First-principles data

CeAl2CmO6 (space group Imm2) was studied in HSE, where its sizes of the largest moments within atomic spheres (Cm) equals 6.48 μB and its sizes of the largest moments within atomic spheres (Ce) equals 0.94 μB.
monoclinic Y6PTe5 (space group C2/m, no. 12) was studied in r2SCAN+rVV10, where its resistivity times mean free path along worst axis equals 38.5 ×10⁻¹⁶ Ω m².
tetragonal Ru2PtGa4 (space group I4/mmm, no. 139) was studied in r²SCAN, where its states at Fermi level with spin-orbit coupling equals 0.44 per eV per atom.
monoclinic SrZnSb (space group C2/m, no. 12) was studied in r2SCAN+rVV10, where its mean Bader charge (Sr) equals 1.39 e, its mean Bader charge (Zn) equals -0.06 e and its mean Bader charge (Sb) equals -1.33 e.
tetragonal La3MgN3 (space group P4/mmm, no. 123) was studied in r²SCAN, where its absorption of a small sphere in water (400 to 700 nm) equals 14 μm²/μm³ and its absorption of a small sphere in water (700 to 1350 nm) equals 12 μm²/μm³.
tetragonal ScPd6Zn (space group P4/mmm, no. 123) was studied in r²SCAN, where its computed band gap equals 0.00 eV.
Within r²SCAN, MnN (space group P-1) is found to have an elastic constant (C45) of -2.6 GPa, an elastic constant (C46) of -1.5 GPa and an elastic constant (C56) of -9.5 GPa.
monoclinic ZrO(SO4) (space group C2/c, no. 15) was studied in r²SCAN, where its shear modulus equals 35.4 GPa, its Young's modulus equals 88.4 GPa, its Poisson ratio equals 0.25, its density equals 3.49 g/cm³, its hydrostatic bulk modulus equals 45.4 GPa and its universal anisotropy index equals 2.7.